First-principles data

Within r²SCAN, intermetallic ScZrPt2Sn2 [R3m, rhombohedral] is found to have an interband contribution to ε2 at 3 eV of 21 and an interband contribution to ε2 at 5 eV of 7.6.
intermetallic La3Zn7Ga4 [C2/m, monoclinic] was studied in r²SCAN, where its interband contribution to ε2 at 3 eV equals 15 and its interband contribution to ε2 at 5 eV equals 7.4.
Within r²SCAN, anti-ThCr2Si2-type Er2BiO2 is found to have an interband contribution to ε2 at 0.5 eV of 14, an interband contribution to ε2 at 0.75 eV of 2.8, an interband contribution to ε2 at 1 eV of 1.1, an interband contribution to ε2 at 1.25 eV of 0.50, an interband contribution to ε2 at 1.5 eV of 0.26 and an interband contribution to ε2 at 2 eV of 0.16.
Within r²SCAN, the yttrium nickel copper arsenide Y2Ni4CuAs3 [P-4m2, tetragonal] is found to have an interband contribution to ε2 at 3 eV of 10 and an interband contribution to ε2 at 5 eV of 8.2.
intermetallic Hf3TaNi2 [Fmm2, orthorhombic] was studied in r²SCAN, where its interband contribution to ε2 at 0.5 eV equals 127, its interband contribution to ε2 at 0.75 eV equals 91, its interband contribution to ε2 at 1 eV equals 54, its interband contribution to ε2 at 1.25 eV equals 44, its interband contribution to ε2 at 1.5 eV equals 35 and its interband contribution to ε2 at 2 eV equals 23.
the silver zirconium sulfide AgZr4S8 [F-43m, cubic] was studied in r²SCAN, where its interband contribution to ε2 at 0.5 eV equals 5.8, its interband contribution to ε2 at 0.75 eV equals 1.6, its interband contribution to ε2 at 1 eV equals 1.3, its interband contribution to ε2 at 1.25 eV equals 1.6, its interband contribution to ε2 at 1.5 eV equals 0.32 and its interband contribution to ε2 at 2 eV equals 1.8.
Within r²SCAN, intermetallic Rh5BeGa4 [P4/mmm, tetragonal] is found to have an interband contribution to ε2 at 0.5 eV of 20, an interband contribution to ε2 at 0.75 eV of 15, an interband contribution to ε2 at 1 eV of 19, an interband contribution to ε2 at 1.25 eV of 21, an interband contribution to ε2 at 1.5 eV of 20 and an interband contribution to ε2 at 2 eV of 16.
Within r²SCAN, intermetallic HfTiRhIr [F-43m, cubic] is found to have an interband contribution to ε2 at 0.5 eV of 77, an interband contribution to ε2 at 0.75 eV of 45, an interband contribution to ε2 at 1 eV of 22, an interband contribution to ε2 at 1.25 eV of 16, an interband contribution to ε2 at 1.5 eV of 12 and an interband contribution to ε2 at 2 eV of 8.3.
intermetallic La3Ag4In2 [C2/m, monoclinic] was studied in r²SCAN, where its interband contribution to ε2 at 3 eV equals 7.2 and its interband contribution to ε2 at 5 eV equals 6.0.
Within r²SCAN, intermetallic Fe2NiAl4 [I4/mmm, tetragonal] is found to have an interband contribution to ε2 at 3 eV of 12 and an interband contribution to ε2 at 5 eV of 8.6.
Within r²SCAN, the hafnium ruthenium aluminum germanide Hf3RuAl3Ge2 [P-62m, hexagonal] is found to have an interband contribution to ε2 at 0.5 eV of 41, an interband contribution to ε2 at 0.75 eV of 36, an interband contribution to ε2 at 1 eV of 26, an interband contribution to ε2 at 1.25 eV of 22, an interband contribution to ε2 at 1.5 eV of 17 and an interband contribution to ε2 at 2 eV of 26.
Within r²SCAN, the yttrium gold silicide YAu2Si2 [I4/mmm, tetragonal] is found to have an interband contribution to ε2 at 0.5 eV of 5.7, an interband contribution to ε2 at 0.75 eV of 28, an interband contribution to ε2 at 1 eV of 29, an interband contribution to ε2 at 1.25 eV of 27, an interband contribution to ε2 at 1.5 eV of 21 and an interband contribution to ε2 at 2 eV of 17.
Within r²SCAN, intermetallic Pd4Cu3Au [Pmma, orthorhombic] is found to have an interband contribution to ε2 at 3 eV of 11 and an interband contribution to ε2 at 5 eV of 5.4.
Within r²SCAN+rVV10, the calcium yttrium magnesium telluride Ca3Y3MgTe8 [R-3m, rhombohedral] is found to have an interband contribution to ε2 at 3 eV of 6.7 and an interband contribution to ε2 at 5 eV of 10.
Pd6CuAg2 [C2/m] was studied in r²SCAN, where its interband contribution to ε2 at 3 eV equals 11 and its interband contribution to ε2 at 5 eV equals 5.1.
intermetallic BaMg6Ag2 [P4/mmm, tetragonal] was studied in r²SCAN, where its interband contribution to ε2 at 0.5 eV equals 71, its interband contribution to ε2 at 0.75 eV equals 56, its interband contribution to ε2 at 1 eV equals 37, its interband contribution to ε2 at 1.25 eV equals 32, its interband contribution to ε2 at 1.5 eV equals 23 and its interband contribution to ε2 at 2 eV equals 13.